DFT results

r²SCAN run on ordered Cs0.5Li1.5Pt3 [P6/m, hexagonal], (10-11)-oriented surface finished: surface formation energy = 0.91 J/m^2
r2SCAN+rVV10 run on Tl3AgO2F4 [P21/m, monoclinic], (1 0 -1)-oriented surface finished: surface formation energy = 0.44 J/m^2
r²SCAN run on AgHg [Pmma, orthorhombic], (2 1 0)-oriented surface finished: surface formation energy = 0.58 J/m^2
r²SCAN run on SrRhGe3 [I4mm, tetragonal], (1 1 0)-oriented surface finished: surface formation energy = 1.06 J/m^2
r2SCAN+rVV10 run on ZrAsS [P4/nmm, tetragonal], (1 1 1)-oriented surface finished: surface formation energy = 0.68 J/m^2
GGA-PBE run on La3Ac [Pm-3m, cubic], (1 0 0)-oriented surface finished: surface formation energy = 0.69 J/m^2
r²SCAN run on CsBaAu4 [P6/mmm, hexagonal], (0001)-oriented surface finished: surface formation energy = 0.34 J/m^2
GGA-PBE run on CsPtSb [P63/mmc, hexagonal], (11-20)-oriented surface finished: surface formation energy = 0.24 J/m^2